Q: What does PBEsol give for Sr2CaNBi [P4/mmm, no. 123] (remark: doubtful: the cell and its end members may not have kept one structure)?
A: The Ca3NBi–Sr3NBi mixing energy (Pm-3m endmembers as reference) is 13.32 meV/atom.

Task: estimate the PBE0 result for SrCa2NBi [P4/mmm, no. 123] (remark: doubtful: it includes the strain energy of another functional's geometry).
Answer: Ca3NBi–Sr3NBi mixing energy (Pm-3m endmembers as reference) 18.14 meV/atom